At the MACE-MPA-0 (machine-learned potential) level, Ag5Sn (Cmmm) shows an arithmetic mean of the Voigt and Reuss shear moduli of 17.95 GPa, an isotropic Young's modulus in the Voigt–Reuss–Hill (VRH) scheme of 49.54 GPa, a Hill-averaged Poisson ratio of 0.380, a speed of sound (longitudinal, polycrystalline) of 3.104 km/s, a transverse acoustic velocity vT in polycrystalline form of 1.368 km/s and a θD from the mean sound velocity of 172.3 K.
At the DFT-r2SCAN level, Ti4WCo3 (P4/mmm) shows a unit cell dimension a of 3.037 Å, a cell length c of 11.87 Å, a ρ_calc of 8.380 g/cc, a mean nearest-neighbour (NN) spacing of 2.588 Å and a mean separation ⟨d⟩ between tungsten and its 8 closest neighbors of 2.670 Å.
According to r²SCAN+SOC, the (100) Ag7Al surface (I4/mmm) (8.1 Å thick layer) (remark: doubtful: it includes the strain energy of another functional's geometry) has a surface energy of 1.05 J/m2.
According to PBEsol+D3(BJ), LaHCl2 (Cmcm) has an electron band mass of 1.86 m_0.
According to PET-OMat-S (machine-learned potential), a neutral Se vacancy (site 1 of 2) in RbCrSe2 (R3m) (28-atom cell, from the pure elements) has a defect formation enthalpy ΔHf of 2.68 eV.
According to r²SCAN+D3(BJ), a two-dimensional crystal of LiScI4 (C2/m) (4L) has an electron affinity of 4.55 eV.
At the DFT-PBEsol level, MgCd2Te2Se (P1) shows a harmonic mean of the directional hole effective masses of 0.250 m_0 and a ΔH_mix relative to MgCd2Te3 (Cc) and MgCd2Se3 (Cc) of 12.05 meV atom⁻¹.
According to BLYP, Pb5STe3Se (Imm2) has a heat of formation of -0.54 eV per atom.
According to BEEF-vdW, a neutral In-on-As antisite (next to 1 Ca, 3 In and 3 Sr) in Sr2CaIn2As4 (P-1) (36-atom cell, from the pure elements) (remark: doubtful: it includes the strain energy of another functional's geometry) has a defect formation enthalpy ΔHf of 1.83 eV.
At the PBEsol+SOC level, W substituting for U in Ba2UMnO6 (Fm-3m) (1 in 4) (remark: doubtful: the moment doesn't fit the electron count, so bands are partly filled on this k-mesh) shows a net spin magnetic moment per cell of 19.36 Bohr magnetons, a largest local magnetic moment (spin contribution) of 4.131 Bohr magnetons and a largest orbital moment magnitude on any atom of 0.762 Bohr magnetons.
At the DFT-r2SCAN level, neutral Vac_Zn (site 3 of 3) in CsCdZn3As3 (Pmm2) (32-atom supercell) shows an average outward displacement of the defect's nearest neighbors of -0.007 Å and a displacement d_max of the most displaced host atom of 0.165 Å.
According to DFT-PBEsol, TiAlCl6 (R-3) has a heat of formation of -1.53 eV per atom.